Computed values

Compound; Case; Theory; Remark; Result
HCl adsorbed on the Al-terminated (001) face of θ-CuAl₂ after hydrogen preadsorption to 19.2 atoms per nm²; A = 1.46 nm²; rev-vdW-DF2; this method missed its lab check on clean surfaces; surface binding energy of the adsorbate, Eb (negative if bound) -0.16 eV
gas-phase proton-transfer reaction TiHI₃ + H₂ → TiH₂I₂ + HI; -; ωB97X-D3(BJ); -; "d(Ti-I) for the reacting bond of reactant 1 2.49 Å; Mayer bond order of the first reactant's reacting titanium–iodine bond 1.28; atomic charge of Ti in the first reactant from Hirshfeld population analysis 0.24 e; length of the H-H bond of the second reactant that undergoes reaction 0.76 Å; bond order (Mayer) of the second reactant's H-H bond involved in the reaction 1.00"